According to r2SCAN+rVV10 with HSE06 band edges, the Ta(100)/InSe monolayer junction (remark: the sheet didn't stay whole; this method failed a lab check: a barrier's change between two contacts, against spectra) has an n-type SBH of 0.869 eV and a p-type SBH of 1.54 eV.
According to r2SCAN+rVV10, Im-3m Na(110) on P6/mmm TiB2(0001), fit 4 has a work of separation of 2.33 J m⁻², a shortest interfacial contact distance of 2.55 angstrom and a ΔΦ (Na relative to TiB₂) of -3.33 eV.
At the r2SCAN+rVV10 with HSE06 band edges level, Fm-3m TiN(100) on I4/mmm Sm2O2Te(103) (remark: this method failed a lab check: a barrier's change between two metals on one substrate; 4f levels left out) shows an n-type SBH of 0.505 eV and a p-type SBH of 1.52 eV.
At the r2SCAN+rVV10 level, a film of NiAl(110) on Ru(10-10) shows a work of separation of 4.25 J m⁻², a shortest interfacial contact distance of 2.27 angstrom and a ΔΦ (NiAl relative to Ru) of 0.0467 eV.
At the r2SCAN+rVV10 level, a film of YNiBi(100) on Y₂SiO₅(10-1) shows a work of separation of 1.37 J m⁻², a shortest interfacial contact distance of 1.93 angstrom and a potential step due to the interface dipole of 0.600 eV.
At the HSE06 with r2SCAN's spin-orbit shift level, WS₂/Bi₂Te₂S bilayer shows a theoretical Eg(WS₂) of 2.04 eV.
At the r2SCAN+rVV10 with HSE06 band edges level, the HfO₂(101) (tetragonal zirconia structure)–RuAl(110) interface shows an n-type SBH of 2.37 eV.
At the r2SCAN+rVV10 level, BaN₂Zr (space group #129) shows a bulk elastic modulus of 111 GPa.
According to r2SCAN+rVV10, a film of V₃B₂(100) on SrGa₄O₇(100) (remark: this method failed a lab check: work of separation) has a work of separation of 3.37 J m⁻².
According to r2SCAN+rVV10 with HSE06 band edges, a NbBO₄(100)/tetragonal BaTiO₃(110) heterostructure has a valence band offset (NbBO₄ relative to BaTiO₃) of -0.125 eV and a conduction band offset (NbBO₄ relative to BaTiO₃) of 0.894 eV.
At the r2SCAN meta-GGA level, Np₂Ru₃Si (space group #166) shows a density of 13.09 g/cc, an E_hull (compound itself excluded from the hull) of -58 meV per atom, an E_coh per atom of 5.96 eV atom⁻¹ and a N(EF) of 0.95 per eV per atom.
At the r2SCAN+rVV10 level, a film of AgBr(110) on trigonal SiO₂(01-11) shows a work of separation of 0.274 J m⁻², a shortest interfacial contact distance of 2.06 angstrom and a potential step due to the interface dipole of 0.345 eV.